* amorphous InGaZnO$_4$ (a-InGaZnO$_4$), O atom (bonded to 2 In and 1 Ga at 1.85 to 2.14 Å) (the higher in coupling of 2 such), undefected host, quenched structure no. 4: HSE06 on r²SCAN geometries (remark: such values missed their lab check; a learned potential made the glass) C_Q(¹⁷O) 5.67 MHz
* a-In–Ga–Zn–O with cation ratio In:Ga:Zn = 4:1:1, O atom (bonded to 2 In and 1 Ga; 1.81 Å from the defect) at interstitial H (charge -1; as a hydroxyl; nearest metals Zn at 2.3 Å, Ga at 2.5 Å, In at 2.5 Å, Zn at 2.7 Å and Ga at 2.8 Å): r2SCAN (remark: such values missed their lab check; a learned potential made the glass; it may ionize in a larger cell; metals trap two of the electrons, and in HSE06 such forms are almost never as stable as charge +1; the sign means little, as η is near 1) C_Q(¹⁷O) 3.78 MHz, EFG asymmetry parameter η 0.95
* a-In–Ga–Zn–O with cation ratio In:Ga:Zn = 5:1:3, O atom (bonded to 4 In; 3.72 Å from the defect) at an O vacancy (charge 0; the missing O was bonded to 2 In, 1 Ga and 1 Zn; nearest metals In at 1.6 Å, In at 2.0 Å, Zn at 2.5 Å, Ga at 2.8 Å and Zn at 3.6 Å): r2SCAN (remark: such values missed their lab check; a learned potential made the glass; the sign means little, as η is near 1) C_Q(¹⁷O) -2.37 MHz, EFG asymmetry parameter η 0.96